First-principles data

MACE-MPA-0 (machine-learned potential) predicts that Ti2MnFe9N3 in P-3m1 has a G_Hill of 83.99 GPa, a polycrystalline Young's modulus (Hill) of 219.7 GPa, a maximum zone-centre phonon frequency ω_max of the modelled cell of 487.1 cm⁻¹ and an enthalpy of mixing ΔH_mix from the Pm3̄m end members MnFe₃N and TiFe₃N of 2.885 meV atom⁻¹.